## ZB indium monophosphide, silicon–vacancy complex (Si_In–v_P), charge +1, spin 1/2, about Cs symmetry, nucleus: P with 4 In at 2.55 to 2.57 Å, 6.27 Å from the atom with the most spin
r2SCAN on HSE06 geometries results
remark: the isotropic part lacks core polarization
A_iso(³¹P): 34.0 MHz
anisotropic part of the ³¹P hyperfine tensor, (A∥ − a_iso)/2: 6.52 MHz

## zinc-blende gallium monophosphide, magnesium–vacancy complex (Mg_Ga–v_P), charge +1, spin 1/2, about C3v symmetry, nucleus: P with 4 Ga at 2.36 to 2.37 Å, 5.78 Å from the atom with the most spin, mean of 3 alike
DD-PBE0 on HSE06 geometries results
remark: this charge is never the stable one; the isotropic part lacks core polarization
A_iso(³¹P): 8.40 MHz
anisotropic part of the ³¹P hyperfine tensor, (A∥ − a_iso)/2: 2.94 MHz

## 4H-SiC in P63mc, P on Si's site next to vanadium (V, which isn't a vacancy) on Si's site, 4H polytype, charge 0, spin 1, on the quasi-cubic site of Si and the quasi-cubic site of Si, about C1 symmetry, nucleus: P with 4 C at 1.76 to 1.83 Å, part of the defect, 3.11 Å from the atom with the most spin
PBEsol on HSE06 geometries results
remark: the isotropic part lacks core polarization; in a test radical the isotropic part was over 25% off the all-electron value
A_iso(³¹P): 88.0 MHz
anisotropic part of the ³¹P hyperfine tensor, (A∥ − a_iso)/2: 2.41 MHz